Computed values

Task: estimate the AM05 result for ordered TaSi0.5Ge0.5 (space group Pmc21).
Answer: density of states within about 0.2 eV of the Fermi level 0.717 states/eV per atom

Task: estimate the TPSS result for Mg6ZnAl (space group P4/mmm).
Answer: density of states within about 0.2 eV of the Fermi level 0.392 states/eV per atom

Q: What does mBEEF give for PuIn2 (space group Fd-3m)?
A: The density of states within about 0.2 eV of the Fermi level is 2.579 states/eV per atom, the spin polarisation near the Fermi level is 80.88 % and the largest spin moment on one atom is 5.751 μB.

Task: estimate the optB88-vdW result for LaMnTiPb2 (space group I-4m2) (remark: not the ground state; doubtful).
Answer: density of states within about 0.2 eV of the Fermi level 0.880 states/eV per atom, spin polarisation near the Fermi level -17.59 % and largest spin moment on one atom 3.209 μB

Task: estimate the AM05 result for Hf3Co2Ag3 (space group P-62m).
Answer: density of states within about 0.2 eV of the Fermi level 0.636 states/eV per atom

Q: What does PBEsol+SOC give for rock-salt InP (space group Fm-3m) (+0.8% uniaxial strain along [110])?
A: The density of states within about 0.2 eV of the Fermi level is 0.545 states/eV per atom and the mean Fermi velocity is 7.333 10⁵ m/s.

Task: estimate the mBEEF result for InSnTe2 (space group P4/mmm).
Answer: density of states within about 0.2 eV of the Fermi level 0.406 states/eV per atom and mean Fermi velocity 6.208 10⁵ m/s

Task: estimate the r2SCAN meta-GGA result for Sc5Co4Ga (space group P4/mmm) (+0.8% uniaxial strain along [100]).
Answer: density of states within about 0.2 eV of the Fermi level 0.371 states/eV per atom, spin polarisation near the Fermi level 15.24 % and largest spin moment on one atom 1.176 μB